Computed values

an adlayer of C6H6 on Ru/Si-terminated CsCl-type RuSi(110) (0.97 nm² cell) was studied in optB88-vdW//rev-vdW-DF2 (remark: not checked against measurements; at best metastable in rev-vdW-DF2; a forced packing, past saturation), where its mean adsorption energy (per adsorbate, negative for favorable adsorption) at a surface density of 3.1 nm⁻² equals 0.18 eV and its mean adsorption energy (per adsorbate, negative for favorable adsorption) at a surface density of 4.1 nm⁻² equals 1.04 eV.

Within r2SCAN, a free-standing wire, 0.46 nm across and running along [21̄1̄0], of vanadium disilicide (VSi₂) in P6₂22, hexagonal (modeled as a periodic V₂Si₄ cell of 6 atoms) (remark: magnetic here, unlike the bulk, perhaps spuriously; its moments gain little, and may vanish with more k-points) is found to have a highest atom-resolved magnetic moment of 1.81 μ_B, a lowest signed atom-resolved magnetic moment (positive along the largest moment) of -1.81 μ_B and a net magnetic moment per 6-atom cell (sum of atomic moments) of 0.00 μ_B.

the gas-phase reaction Si(CH3)3(N(CH3)2) + Si(O)(OSiH3)3 → Si(CH2)(CH3)2(N(CH3)2) + Si(OH)(OSiH3)3 (second reactant: a molecular model of a non-bridging oxygen, which is an Si-O radical; surface modeled: silica) was studied in ωB97M-V//ωB97X-D3(BJ) (remark: not checked against measurements), where its ΔH‡ (298 K, doublet path, vs. separated reactants) equals -27.9 kJ mol⁻¹.

Within ωB97X-D3(BJ), gaseous ZrF4(NCMe)⁺ (doublet, rearranged, cation of: (acetonitrile)tetrafluorozirconium) is found to have a shortest zirconium–fluorine distance of 1.864 Å and a Zr–N distance of 2.227 Å.

Within ωB97X-D3(BJ), the reactant complex of the gas-phase reaction C6H5NH2 + SiF(OSiH3)3 → HF + Si(OSiH3)3(NHC6H5) (singlet; second reactant: a molecular model of a fluoride; surface modeled: silica) is found to have a S − ΣS(free reactants) at 298 K, 1 bar of -180.6 J/(mol K) and a sum of Hirshfeld charges on the atoms of the first reactant of 0.12 e.

Within HSE06 on r2SCAN geometries, a Ga atom (bonded to 5 O; 3.81 Å from the defect) at interstitial H (charge -1; as a hydroxyl; nearest metals Ga at 2.3 Å, Ga at 2.4 Å, Ga at 2.5 Å, In at 2.5 Å and In at 2.8 Å) in amorphous In-Ga-Zn oxide (In:Ga:Zn = 2:3:1) (remark: such values missed their lab check; a learned potential made the glass; it may ionize in a larger cell; metals trap two of the electrons, and in HSE06 such forms are almost never as stable as charge +1) is found to have a nuclear quadrupole coupling constant C_Q of ⁷¹Ga of 15.8 MHz.

a bilayer of α-In2Se3-type Ga2S3 (fourfold side up) on α-In2Se3-type Ga2S3 (fourfold side down) in AbBcA BaCcB stacking (sites lettered from the bottom, anions in capitals) was studied in rev-vdW-DF2 (remark: not checked against measurements; sensitive to the choice of valence shells), where its interlayer distance between facing atomic planes equals 3.071 Å.

Within r2SCAN+rVV10, single Cs atom on freestanding single-vacancy (SV) graphene, one C atom removed (at the highest point of the minimum-energy path through the sheet) is found to have an atom-to-midplane distance of the sheet of 0.66 Å, a Cs Bader charge of 0.99 e, a Hirshfeld spin moment of Cs of 0.12 μ_B, a M_tot of 1 μ_B, a d_min(Cs–C) of 2.27 Å and a sheet deformation energy of 8.61 eV.

An O atom (neighbours Ga at 1.86 Å (which has 4 O), Zn at 1.95 Å (4 O), In at 2.13 Å (6 O); 1.99 Å from the defect) at an O vacancy (charge +2; the missing O was bonded to 2 Ga and 1 Zn; nearest metals Ga at 2.1 Å, Zn at 2.2 Å, Ga at 2.6 Å, Zn at 3.0 Å and In at 3.2 Å) in amorphous InGaZnO4 was studied in HSE06 on r2SCAN geometries (remark: such values missed their lab check; a learned potential made the glass), where its C_Q(¹⁷O) equals 6.35 MHz and its ηQ equals 0.21.

the reaction Ta(N(CH3)2)4* → Ta(N(CH3)2)3* + N(CH3)2* on N-terminated ε-TaN(10-11) was studied in r2SCAN+rVV10//rev-vdW-DF2 (remark: this method puts whole depositions too far uphill), where its reaction energy with each species adsorbed separately equals -1.59 eV.

Within r2SCAN, Au on Hf's site in monoclinic HfO2 in P21/c (charge -3, atom: Hf with 7 O at 1.96 to 2.37 Å and 1 Au at 2.81 Å, 2.8 Å from the defect) is found to have a Hf Bader charge q (ground state) of 2.60 e and a Δq_Bader(Hf) relative to the pristine bulk of -0.05 e.

A zinc vacancy adjacent to a silicon atom occupying a zinc lattice site (V_Zn–Si_Zn) in zinc oxide (ZnO) (charge +2, spin 1, about Cs symmetry, nucleus: O with 3 Zn at 1.88 to 1.92 Å, 3.44 Å from the atom with the most spin) was studied in r2SCAN on HSE06 geometries, where its CQ(¹⁷O) equals 1.42 MHz and its ∫(ρ↑ − ρ↓) dV over the atom's Voronoi cell equals 0.123 electrons.

tetragonal (P42/nmc) ZrO2 with La on 12.5% of the cation sites and compensating vacancies on 3.12% of the O sites (stress-free, one quasi-random Zr28La4O62 cell) was studied in r2SCAN+rVV10, where its V/N_cation equals 34.70 Å3.

Within LAK on r2SCAN geometries, an O atom (bonded to 4 Ga; 3.69 Å from the defect) at an O vacancy holding two H (charge +2; as one H on metal and a hydroxyl; the missing O was bonded to 3 Ga; nearest metals Ga at 1.8 Å, Ga at 1.8 Å, Ga at 2.6 Å, Ga at 3.1 Å and Ga at 3.5 Å) in Ga₂O₃ (amorphous) (remark: such values missed their lab check; a learned potential made the glass) is found to have a C_Q(¹⁷O) of -4.01 MHz.

the reaction CHCCHC* + O* → CCHCC* + OH* on the Ir(211) surface was studied in r2SCAN+rVV10//rev-vdW-DF2 (remark: the same calculation in rev-vdW-DF2 missed its lab check), where its ΔE‡ from the separately adsorbed reactants equals 1.78 eV.

wurtzite GaN with Hf on 6.25% of the cation sites and compensating vacancies on 2.08% of the cation sites (stress-free, one quasi-random Ga44Hf3N48 cell, single domain) was studied in r2SCAN (remark: not checked against measurements), where its piezoelectric stress constant e33 equals 0.85 C/m², its piezoelectric stress constant e31 equals -0.37 C/m², its piezoelectric stress constant e15 equals -0.27 C/m² and its e31,f piezoelectric coefficient of a substrate-clamped film equals -0.60 C/m².

layered hexagonal (held flat) ZnO with Mg on 25% of the cation sites (stress-free, one quasi-random Zn36Mg12O48 cell) was studied in r2SCAN+rVV10, where its V/N_cation equals 22.25 Å3 and its c/a ratio equals 1.269.

Within PBEsol, a nickel vacancy adjacent to a tin atom occupying a nickel lattice site (V_Ni–Sn_Ni) in MnP-type nickel monosilicide in Pnma, orthorhombic (in the most stable geometry along its diffusion pathway) (remark: a rival form or path lies close; not checked against measurements) is found to have a relaxation volume ΔV_rel of 9.1 Å3.

interstitial O at the (131) twin boundary in C54 TiSi2 (1.37 solute atoms per nm², with a the shortest axis and c the longest) was studied in PBEsol (remark: not checked against measurements), where its segregation energy at the most favourable site relative to the corresponding bulk TiSi₂ site, negative if bound equals -1.16 eV.

the Σ11 (554)/(-1-18)[1-10] asymmetric tilt grain boundary in bcc W was studied in PBEsol with spin–orbit coupling + Landauer transport (remark: the same calculation in r2SCAN missed its lab check), where its RA equals 2.00 fΩ m², its mean electron reflection probability for incidence from the (554) grain equals 61.0 %, its mean electron reflection probability for incidence from the (1̄1̄8) grain equals 62.1 % and its Landauer conductance per unit area equals 0.3083 ×10¹⁵ S/m².

Within r2SCAN+rVV10, Ba-substituted perovskite SrTiO₃ (3 Ba on Sr sites per 4 formula units) (lowest arrangement found, (110) film at -2% biaxial strain, space group Pmm2) (remark: not checked against measurements; for one orientation of the dopants) is found to have a ⟨Ba–X⟩ bond length of 2.792 Å, a shortest bond distance involving barium of 2.740 Å, an effective coordination number of Ba of 11.9, a maximum barium offset with respect to its site in the ideal structure of 0.08 Å, a ⟨Sr–X⟩ bond length of 2.752 Å and a shortest bond distance involving strontium of 2.693 Å.

The removal of one surface atom as PtCl4(g) on Pt(110) + 4.6 Cl/nm² (adsorbed on the bare surface) (0.87 nm² supercell) was studied in RPBE//r2SCAN+rVV10 (remark: not checked against measurements; an upper bound; its electronic state is in doubt; r2SCAN+rVV10's magnetism here may be an artefact), where its removal energy of the most easily removed site found, with surface species providing any ligands equals 5.88 eV.

Within dielectric-dependent range-separated hybrid r2SCAN, interstitial N inside the layer in free-standing monolayer 2H-MoSe2 is found to have a stable charge state at midgap Fermi level of 0.00 e, an upper end of the range of stable charges of 1 e and a q_min (stable charge states) of -1 e.

Within scalar-relativistic r2SCAN, an isolated pair of neutral Lu and Ir atoms (lowest electronic state found) is found to have a splitting between the two lowest-energy electron configurations found (R = 1.6 Å) of 0.83 eV.